Computed values

Mn2AlZn [P4/mmm] was studied in DFT-r2SCAN, where its net magnetic moment equals 1.48 μB/atom. Within DFT-r2SCAN, KAg2PCl6 [R3] is found to have a hole mass (harmonic mean over directions) of 2.357 m_e. Tl2MgFCl3 [Immm] was studied in r²SCAN+rVV10, where its calculated smallest direct gap equals 3.118 eV. Within DFT-HSE06, L12 VRh3 (ε_biax = +0.8% in the (001) plane) is found to have a mean Fermi velocity of 7.327 10⁵ m/s. Within MACE-MPA-0 (machine-learned potential), MoFe4Au [F-43m] (ε_biax = +1% in the (001) plane) is found to have an energy relative to the unstrained cell of 2.323 meV/atom and a mean in-plane stress, positive in tension of 2.849 GPa. Within MS-B86bl, In3Se2S [Immm] is found to have a density of states within about 0.2 eV of the Fermi level of 0.420 states/eV per atom. InGaB2N4 [P3m1] was studied in TASK, where its mean electron effective mass equals 0.39 m_e. Sc2SeTe2 [R-3m] (+1.6% biaxial strain in the (0001) plane) was studied in rVV10, where its energy relative to the unstrained cell equals 3.972 meV/atom and its mean in-plane stress, positive in tension equals 1.392 GPa. Mg2GdPt9 [R-3m] was studied in PET-OMat-S (machine-learned potential), where its shear modulus (Hill average) equals 25.91 GPa, its Young's modulus (Hill average) equals 73.85 GPa, its elastic constant C11 equals 252.7 GPa, its elastic constant C12 equals 128.3 GPa, its elastic constant C13 equals 107.2 GPa and its elastic constant C33 equals 289.5 GPa. Within DFT-HSE06, Pd3Ni4 [Imm2] (ferromagnetic) (remark: doubtful: it includes the strain energy of another functional's geometry) is found to have a formation energy of -0.16 eV/atom. Hf4TiW [Amm2] was studied in DFT-r2SCAN, where its volume equals 20.4 Å³/atom. full-Heusler MnCo2Al (ε_biax = -1.5% in the (001) plane) was studied in PBEsol+SOC, where its density of states within about 0.2 eV of the Fermi level equals 0.528 states/eV per atom, its largest spin moment on one atom equals 2.580 μB and its largest orbital moment on one atom, in size equals 0.015 μB. Within optB86b-vdW, ScIr2Ga [Fm-3m] is found to have a bulk modulus of 206 GPa. Within DFT-HSE06, Al4NP2Sb [Amm2] (+1.5% shear, axes [010] and [001]) is found to have a density of states within about 0.2 eV of the Fermi level of 0.076 states/eV per atom. TiAl3-type Pd3In [I4/mmm] was studied in SOGGA, where its reflectance at 589 nm equals 63.07 %, its refractive index at 589 nm equals 2.454, its extinction coefficient at 589 nm equals 3.828, its refractive index at 193 nm equals 1.419 and its extinction coefficient at 193 nm equals 1.400. Within DFT-HSE06, H6VO3F3 [R3m] is found to have a calculated band gap of 3.48 eV. Pt3Al [Pm-3m] (+1.6% biaxial strain in the (110) plane) was studied in LAK, where its volume equals 15.4 Å³/atom. SnSi7C8 [R3m] (+1% biaxial strain in the (0001) plane) was studied in DFT-r2SCAN, where its calculated smallest direct gap equals 2.813 eV. silicon monosulfide [Cmc2_1] (uniaxial strain ε = +1.5% along [100]) was studied in r²SCAN+D3(BJ), where its energy relative to the unstrained cell equals 2.586 meV/atom and its uniaxial stress, positive in tension equals 2.501 GPa. MgSc2Ir [P4/mmm] was studied in DFT-PBEsol, where its bulk modulus equals 70 GPa. Within DFT-PBEsol, SrCaCu2F8 [I422] (cell parameters taken from SrCaAg2F8) is found to have a calculated band gap of 1.05 eV. InTaO4 [Cmcm] was studied in DFT-HSE06, where its lattice constant a equals 5.985 Å, its lattice constant b equals 8.933 Å, its lattice constant c equals 6.712 Å, its density equals 6.659 g/cm³, its mean distance to the nearest neighbour equals 1.883 Å and its shortest distance from Ta to its first shell of neighbours equals 1.802 Å. Fe2Mn [P-3m1] was studied in MEAM (force field), where its bulk modulus equals 147 GPa. SrMgAg5 [I-4m2] (ε_biax = +1% in the (001) plane) was studied in PET-MAD-S 1.6 (machine-learned potential), where its energy relative to the unstrained cell equals 1.663 meV/atom and its mean in-plane stress, positive in tension equals 1.265 GPa.